DFT results

compound & symmetry & system & method & remark & result \\
\hline
4H-SiC & P63mc & N on C's site next to interstitial F, 4H polytype, charge +1, spin 1/2, on the quasi-cubic site of C, about Cs symmetry, nucleus: F with 2 Si at 1.63 to 2.00 Å, part of the defect, 1.95 Å from the atom with the most spin & PBEsol on HSE06 geometries & this charge is never the stable one; in a test radical the isotropic part was over 25% off the all-electron value & isotropic ¹⁹F hyperfine coupling constant 372 MHz; ¹⁹F axial hyperfine parameter (A∥ − a$_{iso}$)/2 151 MHz \\
α-quartz SiO$_2$ & P3$_2$21 & F-B pair (FO–BSi), charge -1, spin 1/2, about C1 symmetry, nucleus: F with 1 B at 1.48 Å, part of the defect, 2.1 Å from the atom with the most spin & PBEsol on HSE06 geometries & this charge is never the stable one; in a test radical the isotropic part was over 25% off the all-electron value & isotropic ¹⁹F hyperfine coupling constant 1001 MHz; ¹⁹F axial hyperfine parameter (A∥ − a$_{iso}$)/2 121 MHz \\
InGaZnO$_4$ & P2/m & F-F pair (F$_\text{i}$–F$_\text{O}$), Ga and Zn ordered in rows, charge +2, spin 1, on the O site with 2 Ga and 2 Zn at a mean 1.99 Å, about C1 symmetry, nucleus: F with 1 Ga at 1.89 Å and 2 Zn at 2.00 to 2.03 Å, part of the defect, 4.51 Å from the atom with the most spin & HSE06 hybrid DFT & the defect's images may have set the spin's place; in a test radical the isotropic part was over 25% off the all-electron value & isotropic ¹⁹F hyperfine coupling constant 13.1 MHz; ¹⁹F axial hyperfine parameter (A∥ − a$_{iso}$)/2 17.3 MHz \\
sinoite (Si$_2$N$_2$O) & - & vacancy-F pair (VN–FO), charge -1, spin 1/2, about C1 symmetry, nucleus: F with 1 Si at 1.68 Å, part of the defect, 1.68 Å from the atom with the most spin & r2SCAN on HSE06 geometries & in a test radical the isotropic part was over 25% off the all-electron value & isotropic ¹⁹F hyperfine coupling constant 103 MHz; ¹⁹F axial hyperfine parameter (A∥ − a$_{iso}$)/2 25.7 MHz \\
zinc-blende Si$_{0.5}$Ge$_{0.5}$ & F$\bar{4}$3m & F-vacancy pair (F$_\text{i}$–V$_\text{Ge}$), an ordered alloy, charge -2, spin 1/2, about Cs symmetry, nucleus: F with 1 Si at 1.62 Å, part of the defect, 2.77 Å from the atom with the most spin & HSE06 hybrid DFT & rough, as it's sensitive to the k-mesh; in a test radical the isotropic part was over 25% off the all-electron value & isotropic ¹⁹F hyperfine coupling constant -0.86 MHz; ¹⁹F axial hyperfine parameter (A∥ − a$_{iso}$)/2 13.7 MHz \\
rutile GeO$_2$ & P4$_2$/mnm & vacancy-F pair (VGe–FO), charge -2, spin 1/2, about Cs symmetry, nucleus: F with 2 Ge at 1.90 to 1.91 Å, part of the defect, 3.97 Å from the atom with the most spin & HSE06 hybrid DFT & in a test radical the isotropic part was over 25% off the all-electron value & isotropic ¹⁹F hyperfine coupling constant -0.15 MHz; ¹⁹F axial hyperfine parameter (A∥ − a$_{iso}$)/2 1.05 MHz \\
monoclinic HfO$_2$ & - & N-F pair (NO–FO), charge -1, spin 1/2, on the O site with 4 Hf at a mean 2.20 Å and the O site with 3 Hf at a mean 2.08 Å, about C1 symmetry, nucleus: F with 3 Hf at 2.17 to 2.29 Å, part of the defect, 2.17 Å from the atom with the most spin & PBEsol on HSE06 geometries & in a test radical the isotropic part was over 25% off the all-electron value & isotropic ¹⁹F hyperfine coupling constant 11.7 MHz; ¹⁹F axial hyperfine parameter (A∥ − a$_{iso}$)/2 6.06 MHz \\
monoclinic Ga$_2$O$_3$ & - & vacancy-F pair (VGa–FO), charge 0, spin 1, on the Ga site with 4 O at a mean 1.84 Å and the O site with 3 Ga at a mean 1.91 Å, about C1 symmetry, nucleus: F with 2 Ga at 1.95 to 1.97 Å, part of the defect, 6.33 Å from the atom with the most spin & r2SCAN on HSE06 geometries & in a test radical the isotropic part was over 25% off the all-electron value & isotropic ¹⁹F hyperfine coupling constant -0.04 MHz; ¹⁹F axial hyperfine parameter (A∥ − a$_{iso}$)/2 1.26 MHz \\
wurtzite ZnO & P6$_3$mc & N-F pair (NO–FO), charge +1, spin 1/2, about Cs symmetry, nucleus: F with 4 Zn at 2.15 to 2.24 Å, part of the defect, 3.21 Å from the atom with the most spin & PBEsol on HSE06 geometries & in a test radical the isotropic part was over 25% off the all-electron value & isotropic ¹⁹F hyperfine coupling constant -11.5 MHz; ¹⁹F axial hyperfine parameter (A∥ − a$_{iso}$)/2 0.33 MHz \\
hexagonal GaN & - & F-P pair (F$_\text{i}$–P$_\text{N}$), charge 0, spin 1/2, about Cs symmetry, nucleus: F with 1 P at 2.07 Å, 3 Ga at 2.08 to 2.11 Å and 2 N at 2.36 Å, part of the defect, 2.07 Å from the atom with the most spin & DD-PBE0 on HSE06 geometries & this charge is never the stable one & isotropic ¹⁹F hyperfine coupling constant 536 MHz; ¹⁹F axial hyperfine parameter (A∥ − a$_{iso}$)/2 256 MHz; atomic spin population (Voronoi partitioning) 0.133 electrons \\
alpha-Al2O3 & R-3c & F on O's site next to interstitial H, charge +1, spin 1/2, about C1 symmetry, nucleus: F with 4 Al at 1.93 to 2.20 Å and 1 H at 2.01 Å, part of the defect, 2.01 Å from the atom with the most spin & PBEsol on HSE06 geometries & this charge is never the stable one; in a test radical the isotropic part was over 25% off the all-electron value & isotropic ¹⁹F hyperfine coupling constant 327 MHz; ¹⁹F axial hyperfine parameter (A∥ − a$_{iso}$)/2 60.3 MHz \\
bixbyite In$_2$O$_3$ & - & N-F pair (NO–FO), charge +1, spin 1/2, about C1 symmetry, nucleus: F with 4 In at 2.28 to 2.37 Å, part of the defect, 2.72 Å from the atom with the most spin & r2SCAN on HSE06 geometries & in a test radical the isotropic part was over 25% off the all-electron value & isotropic ¹⁹F hyperfine coupling constant 37.9 MHz; ¹⁹F axial hyperfine parameter (A∥ − a$_{iso}$)/2 26.0 MHz \\
cubic diamond (C) & - & substitutional F (FC), charge -2, spin 1/2, about Cs symmetry, nucleus: F with 1 C at 1.31 Å, part of the defect, 1.97 Å from the atom with the most spin & DD-PBE0 on HSE06 geometries & - & isotropic ¹⁹F hyperfine coupling constant 66.1 MHz; ¹⁹F axial hyperfine parameter (A∥ − a$_{iso}$)/2 113 MHz; atomic spin population (Voronoi partitioning) 0.068 electrons \\
zinc-blende GaAs & - & F incorporated on the As sublattice (FAs), charge +1, spin 1/2, about Cs symmetry, nucleus: F with 2 Ga at 2.04 to 2.05 Å, part of the defect, 3.13 Å from the atom with the most spin & DD-PBE0 on HSE06 geometries & this charge is never the stable one & isotropic ¹⁹F hyperfine coupling constant 502 MHz; ¹⁹F axial hyperfine parameter (A∥ − a$_{iso}$)/2 24.0 MHz; atomic spin population (Voronoi partitioning) 0.076 electrons \\